Simulation summary

When one He atom in amorphous-phase LaAlO<sub>3</sub> (at one cell's bottleneck, in a ring of 2 Al, 2 La and 4 O atoms, centred 1.2 Å from the nearest atom of the undisturbed glass, closest contact He to O 2.18 Å, at the transition state) is calculated with r²SCAN+rVV10 (remark: a learned potential made the glass; bonds of the glass change), the atoms-in-molecules (AIM) charge on helium is -0.04 e, the maximum host-atom displacement is 1.00 angstrom and the glass strain energy is 0.53 eV. When He bound to the W vacancy in WSi<sub>2</sub> in I4/mmm (He coordination: 10 Si + 4 W) is calculated with r2SCAN, the partial charge on helium from Bader analysis is -0.11 e and the QTAIM atomic basin volume of He is 4.9 Å^3. We ran r²SCAN+rVV10 on one He atom in amorphous-phase Y<sub>2</sub>O<sub>3</sub> (at one cell's bottleneck, in a ring of 3 Y and 3 O atoms, centred 1.68 Å from the nearest atom of the undisturbed glass, closest contact He to O 2.08 Å, at the transition state) (remark: a learned potential made the glass; bonds of the glass change) and found that its atoms-in-molecules (AIM) charge on helium is -0.05 e, its maximum host-atom displacement is 0.90 angstrom and its glass strain energy is 0.31 eV. We ran r2SCAN on the He<sub>i</sub> defect in Pd in Fm-3m (He at its preferred site, with 6 Pd in its coordination shell) (remark: run without spin, though r2SCAN would give the crystal moments) and found that its partial charge on helium from Bader analysis is -0.09 e and its QTAIM atomic basin volume of He is 3.5 Å^3. When one He atom in amorphous GeSe2 (at one cell's lowest site, centred 3.28 Å from the nearest atom of the undisturbed glass, closest contact He to Se 3.29 Å, at rest) is calculated with r²SCAN+rVV10 (remark: a learned potential made the glass), the atoms-in-molecules (AIM) charge on helium is -0.02 e, the maximum host-atom displacement is 0.05 angstrom and the glass strain energy is 0.00 eV. When He bound to the Al vacancy in Ti<sub>2</sub>AlC in P6<sub>3</sub>/mmc (nearest neighbors of He: 3 Ti) is calculated with r2SCAN, the partial charge on helium from Bader analysis is -0.10 e and the QTAIM atomic basin volume of He is 6.8 Å^3. We ran r²SCAN+rVV10 on one He atom in amorphous-phase La<sub>2</sub>Si<sub>2</sub>O<sub>7</sub> (at rest in the deepest energy well of a single cell, centered 2.72 Å from the closest atom of the undisturbed matrix, with a closest contact of 2.74 Å between He and O) (remark: a learned potential made the glass) and found that its atoms-in-molecules (AIM) charge on helium is -0.02 e, its maximum host-atom displacement is 0.04 angstrom and its glass strain energy is 0.00 eV.